Computed values

formula & symmetry & case & method & remark & result \\
\hline
SnPdTe3Se & P3m1 & +1.5% biaxial strain in the (0001) plane, other dimensions held & OFR2 & - & density of states within about 0.2 eV of the Fermi level 0.429 states/eV per atom \\
Pb7Se3Te4 & R-3m & -1.6% uniaxial strain along [0001] & r2SCAN meta-GGA & - & mean electron mass 0.15 electron masses \\
monoclinic C$_6$H$_8$Cl$_2$N$_2$Pt & P2/c, no. 13 & - & rMS-RPBEl & doubtful & hole mass (harmonic mean over directions) 0.630 m_e \\
cubic Ta$_6$WSi & Pm-3, no. 200 & - & DFT (PBEsol) & - & Poisson's ratio (Hill average) 0.320; longitudinal speed of sound in a polycrystal 4.597 km/s; transverse speed of sound in a polycrystal 2.365 km/s; elastic Debye temperature 307.4 K \\
Mn2FeNi6 & C2/m & - & DFT (PBEsol) & - & energy of formation 0.0 eV per atom \\
trigonal Na$_2$TeF$_6$ & P312, no. 149 & - & SOGGA & - & median energy of the optical transitions 7.795 eV \\
CoNi12Li3 & P4/mmm & - & HSE06 hybrid DFT & - & energy of formation 0.0 eV per atom \\
monoclinic LaRuPbSi & P2$_1$/m, no. 11 & uniaxial strain ε = +1% along [010] & r2SCAN meta-GGA & - & volume 23 Å³ per atom \\